tetragonal BaBe2Si2 [I4/mmm] was studied in PBE, where its heat of formation equals -0.1 eV atom⁻¹.
Within PBE, cubic KTl2MoF6 [Fm-3m] is found to have a calculated E_gap of 0.5 eV.
Within r2SCAN+U+rVV10, KLiMn2O4 [P21/m] is found to have a largest site-resolved magnetic moment of 3.29 μB, a μ_0M_s of 0.00 T and a magnetic energy difference ΔE = E_other − EFM (lowest-energy other order) of -67 meV per magnetic atom.
KBaMnIO6 [F-43m] was studied in r2SCAN+U, where its net magnetization equals 0.0 μB per atom.
Within r2SCAN, tetragonal Sc2CO [I41/amd] is found to have an atomic volume of 12 A^3/atom.
Within r2SCAN+U, trigonal GdGaWO6 [P321] is found to have a density of 7.75 g/cm3 and a decomposition energy ΔEd (compound minus competing phases) of 64 meV/atom.
Within r2SCAN+U+rVV10, monoclinic Rb2MnTiCl6 [Cm] is found to have a density of 3.06 g/cm3.
Within PBE, NiAs-type MnSe is found to have a heat of formation of -0.4 eV atom⁻¹. In experiments on MnSe (Fm-3m), the formation enthalpy is -37 kcal/mol (298 K).